DFT results

## rhombohedral Ta5NbN6 (R3, rhombohedral), under an applied pressure of 9 GPa
DFT-PBE results
volume: 12.7 Å³/atom

## orthorhombic TiVSi2 (Pmmm, orthorhombic)
DFT-PBE results
volume: 13.8 Å³/atom

## rhombohedral Li2TiTeO6 (R3, rhombohedral)
MACE-MPA-0+D3(BJ) (machine-learned potential) results
bulk modulus: 138 GPa

## Bi2RuFeO6 (R3)
MACE-MPA-0 (machine-learned potential) results
bulk modulus: 101 GPa

## MgZnSe2 (R3m), +3% uniaxial strain along [0001]
DFT-PBE results
energy relative to the unstrained cell: 5.227 meV/atom
uniaxial stress, positive in tension: 2.242 GPa

## NiCu (Cmmm)
LAK results
remark: doubtful: it includes the strain energy of another functional's geometry
formation energy: 0.16 eV/atom

## rhombohedral AgYS2 (R-3m, rhombohedral)
revPBE results
calculated band gap: 2.09 eV

## cubic K2InBiI6 (Fm-3m, cubic), under an applied pressure of 1.5 GPa
PET-OMAD-S (machine-learned potential) results
volume: 42.5 Å³/atom

## hexagonal WTiS2Se2 (P-6m2, hexagonal)
PBE+D3(BJ) results
density of states within about 0.2 eV of the Fermi level: 0.210 states/eV per atom

## AgCuAl6 (P-6m2), at 2.5 GPa
WC results
calculated band gap: 0.00 eV

## rhombohedral CdZn3SSe3 (R3m, rhombohedral)
Stillinger-Weber (force field) results
bulk modulus: 74 GPa

## monoclinic InGa2AlP4 (Pm, monoclinic)
GW (G0W0@PBEsol) results
calculated band gap: 1.88 eV

## ZnMn2Se4 (Fd-3m), +0.5% uniaxial strain along [001]
PW91 results
net magnetic moment: 1.13 μB/atom

## InGaSSe, two-dimensional crystal, biaxially strained in plane by -0.75%
SevenNet-0 (machine-learned potential) results
lowest optical phonon at the zone centre (negative if imaginary): 33.86 cm⁻¹

## Zr2CN (R-3m)
revTPSS results
remark: doubtful: it includes the strain energy of another functional's geometry
energy relative to the Fmmm structure: 2.29 meV/atom

## tetragonal EuCaTi2O6 (P4/mmm, tetragonal), fixed EuSrTi2O6 cell
DFT-PBEsol results
remark: doubtful
density of states within about 0.2 eV of the Fermi level: 0.608 states/eV per atom
spin polarisation near the Fermi level: 71.03 %

## trigonal InGaTiAs3 (P3m1, trigonal)
DFT-PBE results
density: 4.852 g/cm³
mean distance to the nearest neighbour: 2.541 Å
lattice constant a: 4.154 Å
lattice constant c: 10.47 Å
mean distance from the Ti site to its 4 nearest neighbours: 2.536 Å

## monoclinic Hf5S6Se4 (Cm, monoclinic)
rev-vdW-DF2 results
calculated smallest direct gap: 0.713 eV

## rhombohedral K4Cl3Br (R-3m, rhombohedral), ε_biax = +3% in the (0001) plane
WC results
mean electron effective mass: 0.43 m_e

## rhombohedral PbZnSe2 (R-3m, rhombohedral), ε_biax = -2.4% in the (0001) plane
revPBE+D3(BJ) results
energy relative to the unstrained cell: 8.034 meV/atom
mean in-plane stress, positive in tension: -2.422 GPa

## Hg2SSe (Cm), +2.4% biaxial strain in the (010) plane, other dimensions held
DFT (LDA) results
energy relative to the unstrained cell: 11.87 meV/atom
mean in-plane stress, positive in tension: 2.857 GPa

## monoclinic Ca2Si2AsP2Br3 (Cm, monoclinic)
DFT (r2SCAN) results
remark: doubtful: it includes the strain energy of another functional's geometry
formation energy: -0.80 eV/atom

## cubic NaO4I (F-43m, cubic)
DFT-PBE results
density: 2.486 g/cm³
mean distance to the nearest neighbour: 2.099 Å
lattice constant a: 8.298 Å
mean distance from the Na site to its 12 nearest neighbours: 3.434 Å
lab value: NaO4I (H0_4, tetragonal, I41/a): density 4.174 g/cm³

## B2 LuAu (Pm-3m), on the lattice of YAu
AM05 results
calculated band gap: 0.00 eV
lab value: unstrained LuAu (CsCl type, Pm-3m): band gap 0 eV (a metal, no gap)